{"compound": "Co4 Fe1 Si2 Zn1", "space_group": "P4/mmm", "system": "(1 0 0) facet, slab: large", "method": "r2SCAN meta-GGA", "adsorption energy of H by r2SCAN [eV]": -0.80}
{"compound": "Al3 Co1 Ga2 Zr1", "space_group": "Cmmm", "system": "slab: large", "method": "r2SCAN meta-GGA", "remark": "−0.83 eV on another face", "adsorption energy of H by r2SCAN [eV]": -0.16}